* Bi1 Ca1 Cs1 O3 [P2_1/m, no. 11]: r2SCAN+rVV10 energy separation ΔE to the next valence band 0.00 eV
* Bi3 La1 Mg3 [R-3, no. 148]: r2SCAN+rVV10 energy separation ΔE to the next valence band 0.00 eV